crystal & space group & case & functional & remark & result \\
\hline
Y2CuZnP2O2 & P-4m2 & - & r2SCAN & - & near-Fermi-level density of states (DOS, window half-width ≈ 0.2 eV) 0.214 states/eV per atom \\
LaZnAl & Imm2 & +2% biaxial strain in the (001) plane, other dimensions held & HSE06 & - & near-Fermi-level density of states (DOS, window half-width ≈ 0.2 eV) 0.342 states/eV per atom; strain energy 8.218 meV per atom; mean in-plane stress σ$_∥$ (positive = tensile) 2.721 GPa \\
Ga4PSb3 & Cmmm & - & LDA & - & near-Fermi-level density of states (DOS, window half-width ≈ 0.2 eV) 0.491 states/eV per atom \\
Nb$_5$Cu & Cmmm & - & r2SCAN & - & near-Fermi-level density of states (DOS, window half-width ≈ 0.2 eV) 1.032 states/eV per atom \\
NiPSe3 & C2/m & +3.6% biaxial strain in the (001) plane & rVV10 & not the ground state & near-Fermi-level density of states (DOS, window half-width ≈ 0.2 eV) 0.499 states/eV per atom; DOS spin polarization near E$_F$ 18.96 %; highest spin moment of any atom 1.049 μ_B; strain energy 22.12 meV per atom; mean in-plane stress σ$_∥$ (positive = tensile) 4.237 GPa \\
YAu$_3$B$_2$ & P6/mmm & - & r2SCAN & - & near-Fermi-level density of states (DOS, window half-width ≈ 0.2 eV) 0.517 states/eV per atom; direction-averaged Drude plasma frequency 5.821 eV; ħω_p,ab 5.169 eV; ω$_p$ ∥ c 6.944 eV; orientationally averaged ρλ figure of merit 9.543 10⁻¹⁶ Ω m²; in-plane ρλ product 11.69 10⁻¹⁶ Ω m² \\
Fe3Ni4Ge & P4/mmm & at 8 GPa & r2SCAN & - & near-Fermi-level density of states (DOS, window half-width ≈ 0.2 eV) 0.640 states/eV per atom; DOS spin polarization near E$_F$ -54.90 %; highest spin moment of any atom 2.994 μ_B \\
ZrRuNiMg & F-43m & - & optB88-vdW & - & near-Fermi-level density of states (DOS, window half-width ≈ 0.2 eV) 0.376 states/eV per atom; average v$_F$ 3.353 10⁵ m/s \\